La3GaO6 (space group Cmc21) was studied in r2SCAN+rVV10, where its formation energy per atom equals -3.39 eV/atom.